{"compound": "Ba5Bi2P", "space_group": "P-1", "system": "neutral Bi-on-P antisite, 32-atom cell, from the pure elements", "method": "DFT-PBEsol", "energy of formation [eV]": 0.72}